## Al(CH3)Cl2/Co(0001)
RPBE//rev-vdW-DF2 results
remark: the same calculation in rev-vdW-DF2 missed its lab check on binding energies; a bond is so stretched that an adsorbate may be little more than its pieces; some starts fell apart, so it may be short-lived
ΔG_ads (harmonic approximation, 200 °C, 10 Pa): 0.75 eV
ΔG_ads (harmonic approximation, 300 °C, 10 Pa): 1.00 eV
ΔG_ads (harmonic approximation, 400 °C, 10 Pa): 1.25 eV

## breaking of the hafnium-oxygen (Hf-O) bond of the HfO2 model cluster Hf(OH)3-OHf(OH)3 by ethanedioic acid in water, microsolvated by 3 extra waters, 1 mol/L etchant, metal binds the entering ligand first
ωB97M-V/SMD//B3LYP-D4 results
remark: this method missed its lab check; the metal has fewer neighbors than in many solids, so may react far more easily than its film; the metal may hold too few waters; ωB97M-V's barriers on metals are below measured ones; forms with a further bridge, which can be much lower, were left out
in vacuo electronic energy contribution to the free energy of activation at 25 °C: 34.5 kJ/mol
contribution of implicit solvation to the free energy of activation at 25 °C: 16.3 kJ/mol
zero-point energy contribution to the Gibbs free energy of activation at 25 °C: -2.7 kJ/mol
thermal enthalpy component of the free energy barrier at 25 °C: -3.5 kJ/mol
entropy term (-TΔS) of the free energy barrier at 25 °C: 8.9 kJ/mol